According to r2SCAN+rVV10, for the best-conducting or the mean polarisation, WOBrCl in No. 12 has an interband onset energy (interband ε₂ = 1, best-conducting or average polarisation) of 3.05 eV and a lowest plasmon energy for the most conductive or the average polarisation of 2.54 eV.
According to r2SCAN+rVV10, for the best-conducting or the mean polarisation, Ba$_{7}$Ga$_{4}$Sb$_{9}$ in No. 59 has an interband onset energy (interband ε₂ = 1, best-conducting or average polarisation) of 0.67 eV.
At the r2SCAN, for the best-conducting or the mean polarisation level, WI$_{2}$F$_{6}$ in No. 42 shows an interband onset energy (interband ε₂ = 1, best-conducting or average polarisation) of 0.58 eV.
According to r2SCAN, for the best-conducting or the mean polarisation, TaMoS4 in P3m1 has an interband onset energy (interband ε₂ = 1, best-conducting or average polarisation) of 0.83 eV and a lowest plasmon energy for the most conductive or the average polarisation of 0.85 eV.
At the r2SCAN, for the best-conducting or the mean polarisation level, SrPtAs in No. 187 shows an interband onset energy (interband ε₂ = 1, best-conducting or average polarisation) of 1.06 eV and a lowest plasmon energy for the most conductive or the average polarisation of 1.07 eV.
At the r2SCAN, for the best-conducting or the mean polarisation level, AgPTe$_{2}$ in No. 166 shows an interband onset energy (interband ε₂ = 1, best-conducting or average polarisation) of 0.32 eV and a lowest plasmon energy for the most conductive or the average polarisation of 16.78 eV.
According to r2SCAN, for the best-conducting or the mean polarisation, KBaSb$_{2}$O$_{6}$ in No. 225 has an interband onset energy (interband ε₂ = 1, best-conducting or average polarisation) of 3.90 eV and a lowest plasmon energy for the most conductive or the average polarisation of 2.03 eV.
At the r2SCAN, for the best-conducting or the mean polarisation level, Ba$_{2}$PbSbO$_{6}$ in No. 225 shows an interband onset energy (interband ε₂ = 1, best-conducting or average polarisation) of 2.69 eV and a lowest plasmon energy for the most conductive or the average polarisation of 1.34 eV.